DFT results

At the PBE level, the (010) surface of Ti3MoN2 (Imm2) (8.4 Å film) shows an average DOS within approximately ±0.2 eV of the Fermi level of 0.901 states/eV per atom. According to PBE+D3(BJ), rhombohedral AlGaIn2O6 (R3) (remark: doubtful) has a mh* (harmonic average over directions) of 1.905 m₀. At the LDA level, monoclinic Nb3S3Se4TeW (Cm) shows a cell volume per atom of 20.6 Å³/atom. According to r2SCAN, Na2Be2O3 (P21/c) has a calculated band gap of 5.17 eV. At the r2SCAN level, the (111) surface of fluorite CdF2 (Fm-3m) (19.0 Å film) shows a calculated band gap of 3.89 eV. Measurements on bulk CdF2 (Fm-3m) find a band gap of 8.0 eV (approximate). According to WC, Hf substituting for Ti (6-fold site) in trigonal Al2C4Nb3Ti3 (P-3m1) (16.7% Hf) has an average DOS within approximately ±0.4 eV of the Fermi level of 0.318 states/eV per atom. According to PBE, hexagonal Ba3BiN (P6_3/mmc) (remark: doubtful) has a static dielectric constant ε0 of 42.2. According to SevenNet-l3i5 (machine-learned potential), a neutral P-on-Zn antisite defect in tetragonal BaFPZn (P4/nmm) (32-atom cell, from the pure elements) has an E_f of 2.33 eV. At the PBE level, a (100) slab of orthorhombic SbSn (Pmna) (12.0 Å film) (remark: doubtful: it includes the strain energy of another functional's geometry) shows an E_surf of 0.30 J m⁻². At the LDA level, Ir substituting for Co (site 2 of 2) in FeCo3PtNi3 (Pmm2) (8.33% Ir) shows an average DOS within approximately ±0.4 eV of the Fermi level of 1.234 states/eV per atom, a spin polarization near the Fermi level of -40.66 %, a total spin magnetic moment of the cell of 37.19 Bohr magnetons and a maximum local spin moment of 2.631 Bohr magnetons. According to PBE, the (100) surface of HfSnO4 (C2/m) (5.3 Å film) has an ionization potential (IP) of 6.00 eV. At the PBEsol level, a (110) slab of γ-AlTi (P4/mmm) (5.9 Å film) shows an average nearest-neighbor distance ⟨dNN⟩ of 2.767 Å, a film thickness measured between the outermost atomic centers of 3.918 Å and a minimum interatomic distance of 2.752 Å. At the LDA level, C substituting for N (next to 3 Al and 3 Sc) in trigonal AlInN3Sc (P3m1) (1 in 12) shows a substitutional energy of 4.44 eV. At the r2SCAN level, a neutral Ge vacancy in Si7Ge (Cm) (32-atom cell) shows an average outward breathing displacement of the defect's nearest neighbours of 0.393 Å and a largest displacement magnitude among host-lattice atoms of 0.657 Å. According to LDA, monoclinic Hg2Te3Zn (C2) has a calculated maximum gap around the Fermi energy of 0.473 eV and a calculated electronic gap between occupied and empty levels of 0.473 eV. According to PBE, a (001) slab of tetragonal F6Li2Ti (P4_2/mnm) (13.6 Å film) has an ionization potential (IP) of 8.38 eV. According to LDA, the (111) surface of L12 PdCu3 (Pm-3m) (4.3 Å film) has a work function Φ of 5.27 eV. According to r2SCAN, the (11-20) surface of GaAl4P4As (R3m) (5.8 Å film) has an average nearest-neighbor distance ⟨dNN⟩ of 2.346 Å, a film thickness measured between the outermost atomic centers of 4.481 Å and a minimum interatomic distance of 2.314 Å. At the PBEsol level, Al substituting for Ge (next to 1 Ge and 3 Si) in SnGe2Si5 (P3m1) (1 in 8) shows a substitutional energy of 0.25 eV. According to PBEsol, a (100) slab of orthorhombic AgCuPdSn (Pmn2_1) (6.8 Å film) has an average nearest-neighbor distance ⟨dNN⟩ of 2.725 Å, a film thickness measured between the outermost atomic centers of 4.792 Å and a minimum interatomic distance of 2.675 Å. At the PBEsol level, O substituting for N (next to 3 Hf, 1 Ti and 2 Zr) in Hf2ZrTiN4 (P-1) (1 in 16) shows an average DOS within approximately ±0.4 eV of the Fermi level of 0.362 states/eV per atom. At the LDA level, orthorhombic AlGaN2Sc3Ta3 (Amm2) (remark: doubtful: it includes the strain energy of another functional's geometry) shows a ΔEf of -0.99 eV per atom. At the LDA level, Al12Sb3PAs8 (Cm) (remark: doubtful) shows a conduction-band effective mass of 0.11 m₀. At the PBE+D3(BJ) level, a (11-20) slab of rhombohedral Ga2SeTe (R-3m) (7.9 Å film) (remark: doubtful: it includes the strain energy of another functional's geometry) shows an E_surf of 0.49 J m⁻². According to r²SCAN+D4, Li2ClBr (P4/mmm) has a calculated maximum gap around the Fermi energy of 6.417 eV and a calculated electronic gap between occupied and empty levels of 6.417 eV. According to SCAN, Rb2TaNbO6 (I4mm) (remark: doubtful: it includes the strain energy of another functional's geometry) has a ΔEf of -2.75 eV per atom. At the r2SCAN level, orthorhombic AlInN6Sc4 (Cmmm) (remark: doubtful) shows an average high-frequency dielectric constant of 8.405. At the PBEsol level, triclinic AlAs4GaIn4P2 (P1) shows a ΔEf of -0.26 eV per atom. At the r2SCAN level, a (100) slab of tetragonal Ni2Sc2Sn (P4/mbm) (7.1 Å film) shows an average DOS within approximately ±0.2 eV of the Fermi level of 0.648 states/eV per atom. At the PET-OMat-S (machine-learned potential) level, orthorhombic SeSn (Pnma) (remark: doubtful: it includes the strain energy of another functional's geometry) shows a ΔEf of -0.44 eV per atom. When it is measured, the formation enthalpy is -21.7 kcal/mol, or -0.471 eV/atom (298 K, hot-zone calorimetry). According to LDA, a (001) slab of rock-salt CHf (11.5 Å film) has an average DOS within approximately ±0.2 eV of the Fermi level of 0.153 states/eV per atom. According to r2SCAN, Bi substituting for Zr in Zr2Ti3N5 (R-3m) (1 in 8) has a substitutional energy of 8.27 eV.